First-principles data

α-quartz SiO₂ [P3₂21, trigonal], nitrogen atom occupying an oxygen lattice site by hybrid DFT (HSE06) → total magnetisation (charge state +1) 2 Bohr magnetons, total magnetisation (charge state 0) 1 Bohr magnetons, total magnetisation (charge state -1) 0 Bohr magnetons
InGaZnO₄ [P2/m, monoclinic], pair made of an aluminum atom occupying a zinc lattice site and an interstitial hydrogen atom, ordered alloy by hybrid DFT (HSE06) → total magnetisation (charge state +2) 0 Bohr magnetons
zircon-type HfSiO₄, hafnium–oxygen divacancy by hybrid DFT (HSE06) (remark: v_Hf–v_O(-4) may not be converged) → total magnetisation (charge state -4) 0 Bohr magnetons
cubic Y2O3 [Ia-3], F on O's site next to Zr on Y's site by hybrid DFT (HSE06) (remark: another spin is within 0.1 eV) → total magnetisation (charge state -2) 0 Bohr magnetons
monoclinic HfO2 [P21/c], S on O's site next to interstitial N by hybrid DFT (HSE06) (remark: S_O–N_i(+1) can rearrange into a lower defect; S_O–N_i can rearrange into a lower defect; a level of S_O–N_i may be missing) → total magnetisation (charge state +1) 0 Bohr magnetons
4H-SiC, pair made of an oxygen atom occupying a carbon lattice site and a titanium atom occupying a silicon lattice site by hybrid DFT (HSE06) → total magnetisation (charge state +2) 0 Bohr magnetons, total magnetisation (charge state +1) 1 Bohr magnetons, total magnetisation (charge state -1) 1 Bohr magnetons
wurtzite AlN [P63mc], Be on Al's site next to Ca on Al's site by hybrid DFT (HSE06) → total magnetisation (charge state 0) 0 Bohr magnetons, total magnetisation (charge state -1) 1 Bohr magnetons, total magnetisation (charge state -2) 0 Bohr magnetons
CuAu-I ordered In₀.₅Ga₀.₅As, pair made of a silicon atom occupying a gallium lattice site and a silicon atom occupying an indium lattice site, ordered alloy by hybrid DFT (HSE06) (remark: Si_Ga–Si_In(+2) can rearrange into a lower defect) → total magnetisation (charge state +2) 0 Bohr magnetons
monoclinic ZrO₂, pair made of a calcium atom occupying a zirconium lattice site and a calcium atom occupying a zirconium lattice site by hybrid DFT (HSE06) (remark: the host may rearrange around Ca_Zr–Ca_Zr(+1); a lower state of Ca_Zr–Ca_Zr(+1) may be missing) → total magnetisation (charge state +1) 1 Bohr magnetons
ZnTe [F-43m], Cl on Te's site next to a vacancy of Te by hybrid DFT (HSE06) → total magnetisation (charge state +3) 0 Bohr magnetons
ordered Hf₀.₅Zr₀.₅O₂ [Pc, monoclinic], pair made of a fluorine atom occupying an oxygen lattice site and a magnesium atom occupying a hafnium lattice site, ordered alloy by hybrid DFT (HSE06) → total magnetisation (charge state -1) 0 Bohr magnetons
beta-Si₃N₄ [P6₃/m, hexagonal], pair made of a germanium atom occupying a silicon lattice site and an interstitial oxygen atom by hybrid DFT (HSE06) (remark: the host may rearrange around Ge_Si–O_i(-2)) → total magnetisation (charge state -2) 0 Bohr magnetons
diamond-cubic Ge [Fd-3m], P on Ge's site next to interstitial H by hybrid DFT (HSE06) → total magnetisation (charge state 0) 0 Bohr magnetons
zinc-blende ZnSe [F-43m], Al on Zn's site next to a vacancy of Se by hybrid DFT (HSE06) → total magnetisation (charge state +3) 0 Bohr magnetons, total magnetisation (charge state +1) 0 Bohr magnetons
zinc-blende InP [F-43m, cubic], pair made of a magnesium atom occupying an indium lattice site and a magnesium atom occupying an indium lattice site by hybrid DFT (HSE06) → total magnetisation (charge state -2) 0 Bohr magnetons
α-Al2O3 [R-3c], C on O's site next to N on O's site by hybrid DFT (HSE06) → total magnetisation (charge state +2) 1 Bohr magnetons, total magnetisation (charge state 0) 1 Bohr magnetons, total magnetisation (charge state -1) 0 Bohr magnetons, total magnetisation (charge state -2) 1 Bohr magnetons, total magnetisation (charge state -3) 0 Bohr magnetons